Computed values

[DFT (r2SCAN)] rhombohedral SrCaNiZn (R3m, no. 160): average volume per atom = 29 Å^3/atom